First-principles data

non-crystalline Ga-Zn oxide of metal composition Ga:Zn = 5:1, Ga atom (bonded to 5 O; 3.37 Å from the defect) at interstitial H (charge -1; as a hydroxyl; nearest metals Ga at 2.4 Å, Ga at 2.4 Å, Zn at 2.9 Å, Ga at 2.9 Å and Ga at 3.3 Å) by LAK on r2SCAN geometries (remark: such values missed their lab check; a learned potential made the glass; metals trap two of the electrons, and in HSE06 such forms are almost never as stable as charge +1; the sign means little, as η is near 1) → ⁷¹Ga C_Q 21.8 MHz
the gas-phase dissociative electron attachment e⁻ + GaCl(NMe2)2 → Ga(NMe2)2⁻ + Cl by B2GP-PLYP-D3(BJ)//ωB97X-D3(BJ) (remark: not checked against measurements) → thermochemical threshold at 0 K 2.97 eV
reaction Sc(MeCp)3* + H* → Sc(MeCp)2* + MeCpH* on Al/Sc-terminated Al3Sc(111), MeCpH: 1-methylcyclopentadiene by harmonic transition-state theory on optB88-vdW//rev-vdW-DF2 (remark: the same calculation in rev-vdW-DF2 missed its lab check on barriers; the saddle is only one stage's, and another may be higher; DFT didn't follow the whole path) → log10 of the forward rate constant in site⁻¹ s⁻¹ at 200 °C and unit coverages -1.3, log10 of the forward rate constant in site⁻¹ s⁻¹ at 300 °C and unit coverages 1.2, log10 of the forward rate constant in site⁻¹ s⁻¹ at 400 °C and unit coverages 2.9, log10 of the backward rate constant in site⁻¹ s⁻¹ at 300 °C and unit coverages 3.8
A-type La2O3, vacancy–H defect pair (V(La)–H(i)), ground-state structure at each charge state q by DD-r2SCAN (remark: the pair may not be bound; not checked against measurements) → trap level Et − Ev (−2/−4) 4.60 eV, ∂(ε(-2/-4) − E_VBM)/∂P 36 meV/GPa, pressure derivative of the (-2/-4) level depth below the conduction-band minimum -33 meV/GPa
monoclinic HfO2 [P21/c], F on O's site next to a vacancy of O, charge -2, spin 1/2, on the O site with 4 Hf at a mean 2.20 Å and the O site with 3 Hf at a mean 2.08 Å, about C1 symmetry, nucleus: O with 4 Hf at 2.10 to 2.26 Å, 2.2 Å from the atom with the most spin by PBEsol on HSE06 geometries → isotropic ¹⁷O hyperfine constant A_iso -0.92 MHz, ¹⁷O anisotropic hfi parameter (A∥ − a)/2 -2.47 MHz, e²qQ/h for ¹⁷O -0.93 MHz, spin density integrated over the atom's Voronoi cell 0.041 electrons
ZrN [Fm-3m], under [100] uniaxial tensile stress by DFT-r2SCAN → frequency of the softest non-translational phonon mode in a small supercell under 5% tensile strain (negative values denote imaginary modes) 2.97 THz, frequency of the softest non-translational phonon mode in a small supercell under 7.5% tensile strain (negative values denote imaginary modes) 2.14 THz
perovskite BaZrO3, (110) film at -2% biaxial strain, space group Imma by DFT-PBEsol (remark: not checked against measurements) → lowest zone-centre optical mode frequency (20-atom cell, LO–TO splitting neglected) 56 cm-1, maximum optical phonon frequency at Γ (20-atom cell, LO–TO splitting neglected) 808 cm-1
orthorhombic Pca2_1 HfO2:Al (6.25% of cation sites) with compensating vacancies on 1.56% and additional uncompensated vacancies on 3.12% of the O sites, σ = 0, single SQS configuration, Hf30Al2O61 by r2SCAN+rVV10 → average volume per cation 32.56 Å3, average polar distortion amplitude per anion, measured from the fluorite positions 0.260 Å
Al(CH3CH(CH2)CH3)F2 adsorbate on CoAl(110) with mixed Al/Co termination by RPBE//rev-vdW-DF2 (remark: the same calculation in rev-vdW-DF2 missed its lab check) → energy of adsorption (negative = exothermic) -0.73 eV, formation energy relative to Al(s), CH4(g), HF(g) and H2(g) -0.13 eV
gadolinium-doped wurtzite AlN (33.3% of cation sites), uniform switching path through layered-hexagonal, (0001) film, ε_biax = -1%, one quasirandom Al32Gd16N48 cell by HSE06 on r2SCAN+rVV10 geometries (remark: not checked against measurements) → ferroelectric switching barrier 415.9 meV per formula unit
gas-phase reaction HfCp2Cl2 + SiF(OH)(OSiH3)2 → Hf(OSiF(OSiH3)2)Cp2Cl + HCl, second reactant: a molecular model of a silanol beside a fluoride; surface modeled: silica by transition-state theory with Eckart tunneling on ωB97M-V//ωB97X-D3(BJ) (remark: not checked against measurements; overstated, as the saddle lies below the reactants) → log10 of the high-pressure-limit rate constant (cm³ molecule⁻¹ s⁻¹) at 100 °C -18.0, log10 of the high-pressure-limit rate constant (cm³ molecule⁻¹ s⁻¹) at 200 °C -18.0, log10 of the high-pressure-limit rate constant (cm³ molecule⁻¹ s⁻¹) at 300 °C -18.0, log10 of the high-pressure-limit rate constant (cm³ molecule⁻¹ s⁻¹) at 400 °C -18.0
Rh2Si [Pnma], vacancy on the Rh sublattice, 4c Rh position, closest atom Si at 2.47 Å by RPBE + dilute-defect thermodynamics (remark: not checked against measurements) → effective defect formation energy in the stoichiometric compound at low temperature 1.34 eV
elementary step CH3CHCHC(CH3)O* + * → CH3CCHC(CH3)O* + H* on θ-CuAl2(001) with Al termination by harmonic transition-state theory on optB88-vdW//rev-vdW-DF2 (remark: the same calculation in rev-vdW-DF2 missed its lab check on barriers) → log10(k1/s⁻¹), forward step, T = 200 °C 3.2, log10(k1/s⁻¹), forward step, T = 300 °C 4.8, log10(k1/s⁻¹), forward step, T = 400 °C 6.0, log10 of the backward rate constant in site⁻¹ s⁻¹ at 300 °C and unit coverages 5.2, log10 of the reaction probability per incident gas molecule at 300 °C 0.0
dissociative electron attachment to gas-phase RhOBr2 yielding RhOBr⁻ + Br by CCSD(T)//ωB97X-D3(BJ) (remark: not checked against measurements; some of this molecule's thresholds have a large triples correction) → thermochemical threshold at 0 K -0.50 eV
CO adsorbed on bare AlN(10-10), coverage 1.08 per nm², intact by r2SCAN+rVV10 → E_def(surface) 0.12 eV, energy cost of distorting the adsorbate from its free geometry to its adsorbed geometry 0.00 eV, interaction energy between the distorted adsorbate and distorted surface -1.03 eV, non-local dispersion part of the adsorption energy -0.13 eV, ΔZPE of adsorption 0.06 eV, maximum harmonic frequency of the adsorbate 2153 cm-1
H3O⁺-assisted cleavage of the Y–O bond by HF in water for the YF2(H2O)-OY(OH)2(H2O) cluster model of Y2O3, 3 extra explicit H2O, [preassociated etchant] = 1 M, via initial coordination of the entering group to the metal by LC-ωPBE-D3(BJ)/SMD//B3LYP-D4 (remark: this method missed its lab check; the change with temperature is unreliable; the metal has fewer neighbors than in many solids, so may react far more easily than its film; the metal may hold too few waters; ωB97M-V's barriers on metals are below measured ones; forms with a further bridge, which can be much lower, were left out) → log10 of the Eyring rate constant per bond (s⁻¹) at 80 °C and 1 M preassociated etchant 7.0
amorphous silicon oxycarbide with 9% C and no H (modelled as Si42C10O64), one Xe atom, at one cell's lowest site, centred 3.55 Å from the nearest atom of the undisturbed glass, closest contact Xe to O 3.56 Å, at rest by r2SCAN+rVV10 (remark: the glass is a bond-switching model) → Bader effective charge of xenon 0.03 e, maximum atomic displacement of the glass 0.01 Å, strain energy of the glass network 0.00 eV
bond scission in SiBr2* yielding SiBr* + Br* on Si-terminated TiSi(210) (axes chosen so that b < c < a) by harmonic transition-state theory on RPBE//rev-vdW-DF2 → log10(k1/s⁻¹), forward step, T = 200 °C 11.3, log10(k1/s⁻¹), forward step, T = 300 °C 11.5, log10(k1/s⁻¹), forward step, T = 400 °C 11.7, log10 of the backward rate constant in site⁻¹ s⁻¹ at 300 °C and unit coverages 11.1, log10 of the reaction probability per incident gas molecule at 300 °C 0.0
formation of the I⁺/IrO2⁻ ion pair in electron collisions with free IrO2I molecules by r2SCAN-D4//ωB97X-D3(BJ) (remark: not checked against measurements; includes a large, rough spin-orbit shift) → thermochemical threshold at 0 K 9.73 eV
amorphous In2O3 (a-In2O3), O atom (bonded to 4 In at 2.05 to 2.29 Å), defect-free quenched configuration #3 by LAK on r2SCAN geometries (remark: such values missed their lab check; a learned potential made the glass) → C_Q (e²qQ/h) of ¹⁷O -1.67 MHz
Hf in place of one Ta atom 0.8 Å below the Si-terminated TaSi2(10-12) surface by rev-vdW-DF2 → Hf height above the topmost atoms of the clean surface -0.60 Å, Hf offset from the lattice site 0.18 Å, minimum Hf–Si interatomic distance 2.64 Å, partial charge on Hf from Bader analysis 1.25 e, largest atomic displacement in the host lattice 0.13 Å
bare Mo(110) surface, H2O adsorbed on a full inhibitor layer of ethanol (bound by EtOH → C2H5O* + ½ H2; 5.9 per nm²), 10 Pa gas pressure, 1.54 nm² cell by transition-state theory on r2SCAN+rVV10 (remark: this method missed its lab check on layers' densities and losses; includes a rearrangement of the surface; the reference surface relaxed to a lower form) → log₁₀ of the equilibrium fractional surface coverage of the undissociated molecule at 250 °C, reactions excluded -6.6
saddle point for the gas-phase Ga(C2H5)3 + H → Ga(CH3CH)(C2H5)2 + H2 abstraction reaction, doublet-state reaction by ωB97X-D3(BJ) → breaking C–H bond length 1.31 Å, breaking-bond C-H MBO 0.51, H···H distance (forming bond) 1.00 Å, forming-bond H-H bond order (Mayer) 0.42
Zr substituting for Ni at the Σ9 (221)[1-10] symmetric tilt grain boundary in CsCl-type NiAl, one solute atom per 0.74 nm² by DFT-r2SCAN (remark: not checked against measurements; a lower, rearranged form isn't counted; the cut leaves faces that lie above the crystal's plain ones) → free-surface minus interface segregation energy per solute atom (Rice-Wang, negative = embrittling), with the most stable site on either fracture surface -1.81 eV, W_sep(segregated) − W_sep(clean), solute at the lowest-energy site on either fracture surface -0.39 J m-2, ΔE_seg,surf vs substitutional site in bulk NiAl, most stable site on either fracture surface, negative if bound -3.44 eV
a stack of α-In2Se3 (fourfold side down), α-In2Se3 (fourfold side down) and α-In2Se3 (fourfold side up) (bottom to top) in AbBcA CbBaC AcBbA stacking, sites lettered from the bottom, anions in capitals by rev-vdW-DF2 with spin-orbit coupling (remark: not checked against measurements; rough, as the gap is nearly or fully closed) → mean electrostatic potential at the atomic positions in layer 2 referenced to that in layer 1 (bottom layer counted first) -802.5 mV, mean electrostatic potential at the atomic positions in layer 3 referenced to that in layer 2 (bottom layer counted first) 83.7 mV
aqueous conversion of [Fe(C3H2O4)(OH)(H2O)3] (octahedral, sextet, ligand bound by 2 carboxyl O) to [Fe(C3H2O4)(OH)(H2O)2] (trigonal bipyramidal, sextet, ligand bound by 2 carboxyl O), balanced by liquid water; ligand, in any protonation state: malonate by LC-ωPBE-D3(BJ)/SMD//B3LYP-D4 with no outer waters (remark: not checked against measurements) → Gibbs energy change under standard-state conditions at 25 °C -3.3 kJ mol⁻¹
a shorted capacitor of polar (Pca21) HfO2 (001) between Si-ended MoSi2(001) electrodes, 8 cation planes thick, tetragonal MoSi2 strained to fit the film, abrupt single-domain model, polarization counted from cubic fluorite by TASK on r2SCAN+rVV10 geometries (remark: the same calculation in HSE06 missed its lab check) → conduction-band offset from the electrode Fermi level (P away from the interface) 2.38 eV, electron SBH at the interface on the head side of the polarization vector 3.16 eV, φBp at the interface where P points from the electrode into the film 3.52 eV, p-type SBH (polarization into the interface) 2.75 eV
bare W(110), ordered monolayer of the carboxylic acid C11H5F17O2 (R-COOH → RCOO* + ½ H2, R = 1H,1H,2H,2H-perfluorodecyl), 3.54 molecules per nm², 1 per cell by BEEF-vdW on rev-vdW-DF2 geometries (remark: not checked against measurements; a carboxylate has bent over, and binds through its carbon too) → reaction energy per molecule relative to the uncoated surface and gas-phase molecules (negative = favorable) -2.53 eV
MeSH adsorbed on a free monolayer of MoS2, 0.72 intact molecules per nm² by HSE06-D3//r2SCAN+rVV10 (remark: not checked against measurements) → adsorption energy, defined as E(adsorbate/surface) − E(surface) − E(free adsorbate) -0.40 eV
initially clean Ge(100)-p(2×2) with buckled dimers after adsorption of 3.1 HBr molecules per nm², reaction HBr(g) → HBr(surface, split or whole), 1.28 nm² surface cell by RPBE//r2SCAN+rVV10 (remark: r2SCAN+rVV10 missed its lab check on metals) → coverage-averaged reaction energy, 0 → this coverage -1.45 eV, coverage-averaged reaction energy, 1.6 nm⁻² → this coverage -1.46 eV
Al-on-Ga substitutional defect near the amorphous Al2O3/amorphous InGaZnO4 heterointerface, depth in a-InGaZnO4 = 0.4 Å, relative to interface 1 by DFT-HSE06 (remark: one site in one model; shallow levels aren't counted) → equilibrium charge state over the entire bandgap of amorphous InGaZnO4 0.00 e
the gas-phase ion-pair formation e⁻ + WHCl → WCl⁺ + H⁻ + e⁻ by CCSD(T)//ωB97X-D3(BJ) (remark: not checked against measurements) → thermochemical threshold at 0 K 10.15 eV